When Ga-substituted 3C-SiC (F-43m) at a doping level of 1.8×10²¹ atoms/cm³ (3.7% of C lattice positions) (periodically repeated neutral dopants, lattice constants fixed at the undoped r2SCAN values, no SOC) is calculated with TASK on r2SCAN geometries (remark: not checked against measurements; the valence band edge is ill-defined), the theoretical mean energy of the majority-spin Ga p level in the gap (above the valence band edge) is 0.88 eV, the theoretical bottom of the majority-spin Ga p level in the gap (above the valence band edge) is -0.080 eV, the theoretical top of the majority-spin Ga p level in the gap (above the valence band edge) is 1.52 eV, the filling of the majority-spin Ga p level in the gap is 98 % and the share on Ga of the majority-spin Ga p level in the gap is 32 %.